1. Cd2Sb2Sr [P-3m1, No. 164], (0001) surface plane, terminated by Cd over Sb, from the bulk band edges: r2SCAN+rVV10 EA 3.9 eV
2. HfPd4Sb4Ti2 [I-42m, No. 121], (110) surface plane, terminated by HfPd2Sb2 over Pd, from the bulk band edges: hybrid DFT (HSE06) EA 3.9 eV